DFT (r2SCAN) run on near-interface Si dangling bond with two Si and one Ge back-bonds in the HfO2/SiO2/Si-strained Si0.75Ge0.25(001) stack, 0.4 Å into the Si0.75Ge0.25 from interface 1, the upper (001) face of Si0.75Ge0.25 against SiO2, total charge 0, reaction: Si-H + H2O → Si-OH + H2 (remark: one path at one site in one model; the products have a lower arrangement; not checked against measurements) finished: energy of the final state relative to the neutral passivated site alone and H2O in the gas = -0.16 eV
ωB97M-V//ωB97X-D3(BJ) run on gas-phase dissociative electron attachment e⁻ + NbCl5(NMe3) → NbCl4(NMe3) + Cl⁻ (remark: not checked against measurements) finished: thermochemical threshold energy at 0 K = -1.02 eV
hybrid DFT (HSE06) run on sinoite (disilicon dinitride oxide), N-F pair (N_O–F_O), most stable configuration of each charge state (remark: not checked against measurements) finished: relaxation volume (charge +1, Fermi level at the valence band top) = 2.3 Å³, relaxation volume (charge +1, Fermi level at the conduction band bottom) = 11.6 Å³
r2SCAN+rVV10 run on one niobium atom on an unsupported 1H-phase MoTe2 monolayer with one tellurium vacancy on the upper side (remark: this method missed its lab check; the top is a crossing of two electronic states) finished: energy relative to the free atom (at the transition state for passing through) = -2.33 eV, energy relative to bulk Nb (at the transition state for passing through) = 4.43 eV, energy relative to an adatom on the pristine sheet (at the transition state for passing through) = -0.17 eV
rev-vdW-DF2 run on O diffusion toward the surface at the Si-terminated (021) face of C49-phase TiSi2, axes a < c < b, the most weakly bound atom of an adsorbed layer of 9.8 O atoms/nm² (8 per cell), with the others left on the surface, from its most stable site 2.37 to 4.73 Å deep to that up to 2.37 Å deep (remark: not checked against measurements; the real surface would probably be partly covered by its own adatoms; the layer reconstructs the surface, and other reconstructions may be lower; a whole plane shifted sideways, so it may depend on the slab's size; not the effective barrier, as the route passes a lower minimum that would trap the atom) finished: energy of the saddle point relative to the starting site (without zero-point energy) = 0.03 eV
r2SCAN+rVV10 run on monolayer MoS2, with one top S in 16 missing, etch step ClF3(g) → ClF2 (near the surface, with no covalent bond to it) + F (on 3 Mo), where the ClF2 is held as an anion (ClF3 breaking its Cl-F bond), 1.40 nm² cell finished: zero-point correction to the adsorption energy before reaction = 0 eV, zero-point correction to the reaction energy (from the separated reactants to the product) = 0.00 eV
DFT (PBEsol) run on β-Si3N4(0001) surface terminated with 6.0 NH2 and 6.0 NH per nm², band of the symmetric N-H stretch of weakly hydrogen-bonded NH2 bonded to Hf and Si (one mode per cell) at the reacting site before the step N-Hf(NH2)(NEtMe)2* + NH3 → N-Hf(NH2)2(NEtMe)* + HNEtMe (earlier: Hf(NEtMe)4 binds at N-H and loses NEtMe as HNEtMe, then NH3 replaces the grafted group's NEtMe with NH2, releasing HNEtMe), cell area 1.5 nm² finished: mean length of the stretching bonds = 1.027 Å
r2SCAN molecular dynamics run on AlN [P63mc], recoiling Al atom, wurtzite structure, bonded to 4 N, 192-atom cell at 0 K, kicked along [-0.73 1 -0.27 -0.28], 43° from pointing at a bonded neighbour, on a line that passes 1.0 Å from the N atom 3.5 Å ahead (remark: not checked against measurements) finished: threshold displacement energy (for any lasting damage) = 84.8 eV, threshold displacement energy (for a Frenkel pair, not necessarily of the struck atom) = 84.8 eV
DFT (r2SCAN) run on C on Si's site near the interface of nitrided SiO2 on the polar faces of 4H-SiC, 1.1 Å into the 4H-SiC from interface 2, the C face, (000-1), of 4H-SiC against nitrided SiO2, at a site bonded to 2 C + 2 N (remark: one site in one model; its depth differs with its charge; the same calculation in HSE06 missed its lab check) finished: effective correlation energy U (charge -3) = -0.01 eV
LAK on r2SCAN geometries run on a-In2O3, H atom (neighbours In at 1.92 Å (which has 5 O), In at 2.11 Å (5 O); nearest O at 2.65 and 2.67 Å) at an O vacancy holding one H (charge 0; as H on metal; the missing O was bonded to 4 In; nearest metals In at 2.4 Å, In at 2.5 Å, In at 2.5 Å, In at 2.5 Å and In at 2.6 Å) (remark: a learned potential made the glass; it may ionize in a larger cell; this form is never the stable one in HSE06) finished: net s spin on the atom (in its PAW sphere) = 0.019 electrons
r2SCAN+rVV10//rev-vdW-DF2 run on reaction 1/3 Al(CH3)3(g) + 1/3 [CuCl]3(g) → Cu(s) + 1/3 AlCl3(g) + CH3(g) (remark: this method missed its lab check, putting depositions too far uphill) finished: electronic reaction energy = 0.24 eV, reaction free energy with each gas at 1 bar (200 °C) = -0.21 eV, reaction free energy with each gas at 1 bar (300 °C) = -0.29 eV, reaction free energy with each gas at 1 bar (400 °C) = -0.37 eV
rev-vdW-DF2 run on MoF5* + H* → MoF4* + HF* on Mo/Si-terminated tetragonal MoSi2(110) (remark: this method missed its lab check) finished: activation barrier from the separately adsorbed reactants = 1.49 eV
r2SCAN-D4/SMD//B3LYP-D4 with no outer waters and a literature proton hydration energy run on the aqueous equilibrium [Ni(C3H4N2)2(H2O)4]²⁺ ⇌ [Ni(C3H4N2)2(OH)(H2O)3]⁺ + H⁺, ligand, in any protonation state: pyrazole (remark: the same calculation in ωB97M-V/SMD missed its lab check; the method's mean absolute error on like measurements is 4.0 log units) finished: pKa at 25 °C = 9.0
DFT (LDA) run on 16-formula-unit rock-salt MgO supercell with 4 B_Mg and 2 V_Mg, stress-free monoclinic Cm phase, most stable ordering found, pseudocubic frame with a ≤ b ≤ c (remark: the same calculation in PBEsol on the r2SCAN+rVV10 structure missed its lab check; the rock-salt cell is partly reconstructed) finished: optical permittivity along a = 2.82, optical permittivity along b = 2.82, optical permittivity along c = 2.85
RPBE run on cubic CoSi2 (cobalt disilicide) [Fm-3m], Mg on Si's site near Si on Co's site (remark: not checked against measurements) finished: formation energy relative to that of Mg on Co's site = -0.77 eV
harmonic transition-state theory on optB88-vdW//rev-vdW-DF2 run on the reaction Ru(CH2CHCH2)2(cod)* → Ru(CH2CHCH2)(CH2CHCH)(cod)* + H* on Ru(0001) precovered with 7.5 CO per nm², 1.59 nm² cell, cod: 1,5-cyclooctadiene (remark: the same calculation in rev-vdW-DF2 missed its lab check on clean surfaces' barriers; any barrier to entering the layer is left out; may be too fast, as any rise to the separated fragments isn't counted) finished: log10 of the reaction probability per collision from the gas (300 °C, if the layer doesn't block it) = 0.0
ωB97M-V//ωB97X-D3(BJ) run on intermediate formed en route from RhCl(PF3)2 and SiHCl3 to Rh(SiCl3)(PF3)2 and HCl in the gas phase, singlet, containing the reactant's Rh–Cl bond and the product's Rh–Si bond but no other reacting bond (remark: not checked against measurements) finished: enthalpy at 298 K relative to the separated reactants = -98.7 kJ/mol
harmonic transition-state theory on r2SCAN+rVV10//rev-vdW-DF2 run on the reaction Ir(acac)(CO)2* → Ir(acac)(CO)* + CO* on Ir(211) precovered with 7.7 NH per nm², 1.82 nm² cell, acac: acetylacetonate (remark: the same calculation in rev-vdW-DF2 missed its lab check on clean surfaces' barriers; the barrier may be far too high, as the path may not begin at the reactant's lowest pose; the surface itself rearranges; the layer rearranges into a higher form than its reference, and a lower one may exist; may be too fast, as any rise to the separated fragments isn't counted) finished: log10 of the reaction probability per collision from the gas (300 °C, if the layer doesn't block it) = 0.0
r2SCAN+rVV10 run on α-cristobalite SiO2(101) with 4.9 Q3 silanols (single Si-OH) per nm², reaction O-Mn(iPr-amd)* + H2O + H2O → O-Mn(OH)* + HiPr-amd + H2O (co-reactant's ligand exchange; following O-H* + Mn(iPr-amd)2 → O-Mn(iPr-amd)* + HiPr-amd; the grafted Mn is bonded to one O and one OH of the surface; iPr-amd = N,N'-diisopropylacetamidinato), 1.63 nm² surface cell finished: H-O distance at the transition state (a bond that the reaction forms) = 1.28 Å, H-N distance at the transition state (a bond that the reaction forms) = 1.27 Å, Mn-O distance at the transition state (a bond that the reaction forms) = 2.12 Å, O-H distance at the transition state (a bond that the reaction breaks, shorter of two) = 1.14 Å, O-H distance at the transition state (a bond that the reaction breaks, longer of two) = 1.24 Å, Mn-N distance at the transition state (a bond that the reaction breaks, shorter of two) = 2.14 Å
r2SCAN+rVV10 run on single Sr atom on freestanding 1H-phase MoS2 monolayer with both S atoms removed from each of two neighbouring columns (remark: this method missed its lab check) finished: energy relative to the free atom (at the transition state for passing through) = 0.10 eV, energy relative to bulk Sr (at the transition state for passing through) = 2.08 eV, energy relative to an adatom on the pristine sheet (at the transition state for passing through) = 1.86 eV
RPBE//rev-vdW-DF2 run on dissociation of adsorbed CHCHCCH into adsorbed C2H2 and CHC on the Al-terminated NiAl(100) surface finished: activation barrier from the adsorbed reactant = 1.76 eV
DFT (r2SCAN) run on amorphous In-Ga oxide (In:Ga = 1:5), O atom (bonded to 1 In and 2 Ga; 3.20 Å from the defect) at an O vacancy (charge 0; the missing O was bonded to 1 In and 2 Ga; nearest metals Ga at 1.3 Å, Ga at 1.8 Å, In at 2.4 Å, Ga at 3.3 Å and Ga at 3.6 Å) (remark: not checked against measurements; a learned potential made the glass; with the core hole its sign may differ) finished: initial-state O 1s binding-energy shift (relative to its element's mean in the defect-free film) = -0.47 eV, initial-state O 1s binding-energy shift (relative to the same atom without the defect) = 0.28 eV
r2SCAN+rVV10 run on polar orthorhombic (Pca21) HfO2 with Mg on 6.25% of the cation sites and W on 6.25% of the cation sites, stress-free, one quasi-random Hf28Mg2W2O64 cell, single domain, axis 1 the long one and 3 along the polarization as counted from fluorite (remark: not checked against measurements) finished: piezoelectric constant d33 = -2.1 pm/V, piezoelectric constant d31 = -4.6 pm/V, piezoelectric constant d32 = -1.5 pm/V, piezoelectric constant d15 = -3.6 pm/V, piezoelectric constant d24 = 7.0 pm/V, piezoelectric constant d33,f of a clamped film (along c) = -3.79 pm/V
hybrid DFT (HSE06) run on wurtzite zinc oxide [P63mc], Na-Cu pair (Na_Zn–Cu_Zn), charge 0, spin 1, about Cs symmetry, nucleus: O with 1 Cu at 1.89 Å and 3 Zn at 2.02 to 2.04 Å, 1.89 Å from the atom with the most spin, mean of 2 alike finished: principal ¹⁷O hyperfine value (smallest in size) = -3.30 MHz, principal ¹⁷O hyperfine value (middle in size) = -8.04 MHz, principal ¹⁷O hyperfine value (largest in size) = -62.5 MHz, core-polarization part of the isotropic ¹⁷O hyperfine coupling = 17.8 MHz
B3LYP-D4/C-PCM run on the second transition state in the aqueous cleavage of the Si-N bond of Si(NH2)(OH)2-NH2 (a cluster model of silicon nitride) by F⁻ with NH4⁺, 3 further explicit waters, etchant at 1 mol/L, its parts already together, associative path; at this point: H transfer finished: Si-N distance (bond to the leaving group) = 1.810 Å, magnitude of the imaginary frequency = 1089 cm-1
binary-encounter-Bethe (BEB) theory on G0W0 levels//ωB97X-D3(BJ) run on gaseous Ir(EtCp)(cod), name: (1,5-cyclooctadiene)(ethylcyclopentadienyl)iridium (remark: not checked against measurements) finished: total electron-impact ionization cross section at 50 eV = 47.4 Å², total electron-impact ionization cross section at 70 eV = 49.2 Å², total electron-impact ionization cross section at 100 eV = 47.3 Å², total electron-impact ionization cross section at 200 eV = 36.9 Å², total electron-impact ionization cross section at 500 eV = 21.4 Å², total electron-impact ionization cross section at 1000 eV = 12.9 Å²
DFT (r2SCAN) run on In-Ga-Zn oxide (amorphous, 5:1:3 metal atomic ratio), 96 O atoms, quenched structure 6, no defects (remark: not checked against measurements; a learned potential made the glass) finished: mean initial-state O 1s binding-energy shift (of the 3 bonded to 2 In and 1 Ga, relative to the mean of all) = 0.09 eV, mean initial-state O 1s binding-energy shift (of the 4 bonded to 2 In, 1 Ga and 1 Zn, relative to the mean of all) = 0.17 eV, mean initial-state O 1s binding-energy shift (of the 6 bonded to 2 In and 1 Zn, relative to the mean of all) = -0.25 eV, mean initial-state O 1s binding-energy shift (of the 16 bonded to 2 In and 2 Zn, relative to the mean of all) = 0.02 eV, mean initial-state O 1s binding-energy shift (of the 7 bonded to 3 In, relative to the mean of all) = -0.35 eV, mean initial-state O 1s binding-energy shift (of the 6 bonded to 3 In and 1 Ga, relative to the mean of all) = 0.06 eV
B2GP-PLYP-D3(BJ)//ωB97X-D3(BJ) run on the gas-phase dissociative ionization e⁻ + Mn(iPr-amd)2 → Mn(iPr-amd)⁺ + iPr-amd + 2 e⁻, iPr-amd: N,N'-diisopropylacetamidinato (remark: not checked against measurements) finished: thermochemical threshold energy at 0 K = 10.04 eV
rev-vdW-DF2 on r2SCAN+rVV10 geometries run on ZrSiO4 (amorphous), one H2O molecule, min.-energy site, 1 cell, d(center–nearest atom) = 2.35 Å in pristine glass, min. contact d(H···O) = 1.55 Å (remark: not checked against measurements; a learned potential made the glass; for the intact gas, which may also react with the glass) finished: solution energy (from the free gas, negative if bound) = -1.13 eV
r2SCAN-D4/SMD//B3LYP-D4 run on aqueous oxidation of the Si-Si bond of Si(OH)3-SiH2PH2 (a cluster model of phosphorus-doped silicon) by HO2⁻, 1 M etchant, +3 explicit H2O, multi-step oxidation (remark: this method missed its lab check) finished: Gibbs energy barrier at 25 °C (largest rise from the reactants or any minimum reached first) = 40.6 kJ/mol, log10 of the Eyring rate per bond in s⁻¹ (25 °C, 1 mol/L of etchant) = 5.7
rev-vdW-DF2 run on the reaction Hf(CH3OH)(MeCp)2(NH2)* → Hf(MeCp)2(NH2)* + CH3OH* on Hf/N-terminated HfN(100) (remark: this method puts whole depositions too far uphill) finished: reaction energy (each species adsorbed separately) = -0.35 eV
ωB97M-V//ωB97X-D3(BJ) run on gas-phase oxidative addition Rh(hfac)(CO) + HCl → RhH(hfac)Cl(CO), hfac: hexafluoroacetylacetonate (remark: this method missed its lab check on activation energies) finished: transition-state enthalpy at 298 K (relative to the separated reactants, singlet path, step 1 of 2) = -67.8 kJ/mol